First-principles data

| crystal | symmetry | method | computed optical absorption onset relative to E_g [eV] | photon energy hν at the 10 per micron onset of direct absorption [eV] | coefficient of direct absorption for 589 nm light [per μm] | ideal solar cell efficiency η (thickness L = 0.5 μm, direct absorption) [%] |
|---|---|---|---|---|---|---|
| BaIn2As2 | #11 | r2SCAN+rVV10 shifted to the HSE06 gap | 0.50 | 1.93 | 15 | 14.6 |